formula & system & method & remark & result \\
\hline
(2×1) Si(100) with one hydrogen atom chemisorbed on each atom of the surface dimers & etch step (*Si)2(*SiH)Si(OH) + H2O(g) → (*Si)(*SiH)Si(OH)2 + *SiH (H2O breaking the Si-Si back bond), 1.18 nm² supercell & HSE06-D3(BJ)//r²SCAN+rVV10 & r2SCAN+rVV10 missed its lab check on barriers & activation barrier (from the adsorbed state) 1.63 eV; transition-state energy (relative to the separated reactants) 1.16 eV; reverse barrier 1.35 eV \\
α-cristobalite SiO2(101) with a single-silanol density of 4.9 nm⁻² & reaction O-SiH2I* + NH2 → O-SiHI* + NH3 (hydrogen abstraction by a radical; following O-H* + SiH2I2 → O-SiH2I* + HI; the grafted Si is bonded to one O of the surface), 1.63 nm² surface cell & rev-vdW-DF2//r²SCAN+rVV10 & not checked against measurements; depends by tenths of an eV on whether the radical is hydrogen-bonded; depends on whether the radical takes a hydrogen bond & activation barrier (from the adsorbed state) -0.03 eV; transition-state energy (relative to the separated reactants) -0.63 eV; reverse barrier (from the adsorbed products) 1.09 eV; overall barrier (largest rise from any state to a later one, desorption included) 0.65 eV \\